Calculated properties

Task: estimate the r2SCAN meta-GGA result for L12 TiCo3 (space group Pm-3m) (remark: doubtful).
Answer: net magnetic moment 0.70 μB/atom